Simulation summary

r2SCAN meta-GGA run on Zr3TeS2 [R32] finished: bulk modulus B = 122 GPa